Compound & Case & Theory & Remark & Result \\
\hline
*CHC → *C2 + *H on Mo(110) predosed with oxygen to 14.3 atoms nm⁻² & simulation cell of 1.12 nm² in the surface plane & rev-vdW-DF2 & this method missed its lab check on clean surfaces' barriers; the surface itself rearranges; the layer rearranges into a higher form than its reference, and a lower one may exist; an adsorbed atom has sunk below the surface; the search may have missed a lower arrangement of the layer; no saddle, and the path may rise further & highest energy on the proposed pathway, referenced to products adsorbed on separate slabs 1.90 eV \\
elementary step AlH(CH3)2F* → Al(CH3)2F* + H* on the Al termination of RuAl(100) at 13.0 nm⁻² F precoverage & simulation cell of 1.07 nm² in the surface plane & r²SCAN+rVV10//rev-vdW-DF2 & the same calculation in rev-vdW-DF2 missed its lab check on clean surfaces' barriers; the layer rearranges into a higher form than its reference, and a lower one may exist; an adsorbed state may be short-lived; the surface itself rearranges; no saddle, and the path may rise further & highest energy on the proposed pathway, referenced to products adsorbed on separate slabs 0.81 eV \\
the reaction Al(CH3)3* → Al(CH3)2* + CH3* on Al/Ni-terminated NiAl(110) precovered with 12.8 Al per nm² & 0.94 nm² cell & RPBE//rev-vdW-DF2 & an adsorbed state may be short-lived; the surface itself rearranges; no saddle, as the path falls straight to the products; a reactant or product has no intact minimum & highest energy on the proposed pathway, referenced to products adsorbed on separate slabs 0.24 eV \\
the reaction CuCl* → Cu* + Cl* on Al-terminated θ-CuAl2(001) precovered with 21.9 Cu per nm² & 1.46 nm² cell & optB88-vdW//rev-vdW-DF2 & the same calculation in rev-vdW-DF2 missed its lab check on clean surfaces' barriers; the surface itself rearranges; the layer rearranges into a lower form than its reference; the layer has a lower arrangement that the search missed; the layer is metastable; no saddle was found on the path; a reactant or product has no intact minimum & highest energy on the proposed pathway, referenced to products adsorbed on separate slabs 0.01 eV \\
reaction O2* → 2 O* on Ru(0001) precovered with 2.9 tmm per nm² & 1.02 nm² cell, tmm: trimethylenemethane & RPBE//rev-vdW-DF2 & no saddle, as the path falls straight to the products; the top lies below the separated reactants or products & highest energy on the proposed pathway, referenced to products adsorbed on separate slabs 3.27 eV \\
O3* dissociation to O2* and O* on Ir(111) with 1.2 preadsorbed methylcyclopentadienyl groups per nm² & simulation cell of 1.61 nm² in the surface plane & r²SCAN+rVV10//rev-vdW-DF2 & the same calculation in rev-vdW-DF2 missed its lab check on clean surfaces' barriers; no saddle, as the path falls straight to the products; the top lies below the separated reactants or products & highest energy on the proposed pathway, referenced to products adsorbed on separate slabs 2.23 eV; E_max of the proposed path vs. gas-phase reactant -3.35 eV \\